MnNi6AlH (P4mm) / r2SCAN meta-GGA / mass density: 7.96 g/cm3 / energy above the convex hull of competing phases: 31 meV/atom / energy of cohesion: 4.40 eV per atom / D(EF): 0.61 per eV per atom
RbCuCrS4 (I-4) / r2SCAN meta-GGA / mass density: 3.27 g/cm3 / energy above the convex hull of competing phases: 88 meV/atom / energy of cohesion: 3.59 eV per atom
CoNiAl (P-3m1) / r2SCAN meta-GGA / mass density: 6.93 g/cm3 / energy above the convex hull of competing phases: 63 meV/atom / energy of cohesion: 4.71 eV per atom / D(EF): 0.48 per eV per atom
thortveitite-type Mn2V2O7 / r2SCAN+U / mass density: 3.85 g/cm3; vs experiment: density 3.8 g/cm³ (thortveitite type, X-ray)
Ca3CdS4 (Pmmm) / r2SCAN+rVV10 / mass density: 3.38 g/cm3 / energy of cohesion: 4.57 eV per atom
wurtzite MgO (P63mc) / r2SCAN meta-GGA / mass density: 2.84 g/cm3 / energy of cohesion: 5.13 eV per atom; vs experiment: MgO (Fm-3m): density 3.58 g/cm³ (Irtran 5), cohesive energy 998 kJ/mol (heats of formation)
WMo2Br12 (P-31m) / r2SCAN+rVV10 / mass density: 5.19 g/cm3 / energy above the convex hull of competing phases: 0 meV/atom / energy of cohesion: 3.21 eV per atom
Na3Mn2Sb3O12 (P1) / r2SCAN+U / mass density: 5.05 g/cm3 / energy above the convex hull of competing phases: 33 meV/atom
LiCaC2N (Cm) / r2SCAN+rVV10 / mass density: 2.29 g/cm3 / energy above the convex hull of competing phases: 6 meV/atom / energy of cohesion: 5.35 eV per atom
CoICl (Cc) / r2SCAN meta-GGA / mass density: 3.71 g/cm3 / energy of cohesion: 3.06 eV per atom
Cr3F7 (P-1) / r2SCAN+U / mass density: 3.72 g/cm3
LaAuSn (F-43m) / r2SCAN meta-GGA / mass density: 8.93 g/cm3 / energy above the convex hull of competing phases: -77 meV/atom / energy of cohesion: 4.49 eV per atom
Bi2AlO2F5 (C2/m) / r2SCAN meta-GGA / mass density: 6.34 g/cm3 / energy above the convex hull of competing phases: 59 meV/atom / energy of cohesion: 4.48 eV per atom
NaGaH2 (Cmcm) / r2SCAN meta-GGA / mass density: 2.74 g/cm3 / energy of cohesion: 2.36 eV per atom
Mn5Ni7Cu4Ge4 (C2) / r2SCAN meta-GGA / mass density: 8.36 g/cm3 / energy above the convex hull of competing phases: 59 meV/atom / energy of cohesion: 4.18 eV per atom / D(EF): 0.46 per eV per atom
BaPtH4 (C2/c) / r2SCAN meta-GGA / mass density: 6.56 g/cm3 / energy above the convex hull of competing phases: -49 meV/atom / energy of cohesion: 3.50 eV per atom
Bi2CuS2Cl3 (C2/m) / vdW-DF3-opt2 / mass density: 6.10 g/cm3 / energy above the convex hull of competing phases: 14 meV/atom
Sc6ZnGaO2 (Fm-3m) / r2SCAN meta-GGA / mass density: 4.44 g/cm3 / energy of cohesion: 5.00 eV per atom / D(EF): 0.47 per eV per atom
K2Ga3 (I4/mmm) / r2SCAN meta-GGA / mass density: 3.49 g/cm3 / energy above the convex hull of competing phases: -22 meV/atom / energy of cohesion: 2.27 eV per atom
Cs2CoO3 (Cmcm) / r2SCAN+U / mass density: 5.43 g/cm3 / energy above the convex hull of competing phases: 71 meV/atom
Li9Ti2Ag7 (P4mm) / r2SCAN meta-GGA / mass density: 5.13 g/cm3 / energy of cohesion: 2.54 eV per atom / D(EF): 0.357 per eV per atom
CoBeB (Pnma) / r2SCAN meta-GGA / mass density: 5.88 g/cm3 / energy of cohesion: 5.15 eV per atom / D(EF): 0.30 per eV per atom
Li2PrPb6 (F-43m) / r2SCAN meta-GGA / mass density: 9.09 g/cm3 / energy above the convex hull of competing phases: 123 meV/atom / D(EF): 0.41 per eV per atom
SrBe9O10 (R3) / r2SCAN meta-GGA / mass density: 3.17 g/cm3 / energy above the convex hull of competing phases: 101 meV/atom / energy of cohesion: 6.10 eV per atom
RbNaSrBr4 (Imma) / r2SCAN meta-GGA / mass density: 3.00 g/cm3 / energy above the convex hull of competing phases: 68 meV/atom / energy of cohesion: 3.35 eV per atom
K3AlNb2O8 (P-3m1) / r2SCAN meta-GGA / mass density: 3.61 g/cm3 / energy of cohesion: 5.66 eV per atom
Ti6TlPbN (P4mm) / DFT-LDA / mass density: 8.52 g/cm3 / D(EF): 1.25 per eV per atom
Ba2NBr (R-3m) / GGA-PBE / mass density: 5.14 g/cm3 / energy above the convex hull of competing phases: -84 meV/atom / energy of cohesion: 3.82 eV per atom
Cs2AgBiBr6 double perovskite / r2SCAN meta-GGA / mass density: 4.83 g/cm3 / energy above the convex hull of competing phases: -12 meV/atom / energy of cohesion: 2.76 eV per atom
LaCI (C2/m) / HSE06+D3 / mass density: 5.74 g/cm3
La2RuIrC4 (Pc) / r2SCAN meta-GGA / mass density: 8.51 g/cm3 / energy of cohesion: 6.80 eV per atom / D(EF): 0.38 per eV per atom
Rb2FeTiO4 (I-4) / r2SCAN+U / mass density: 4.11 g/cm3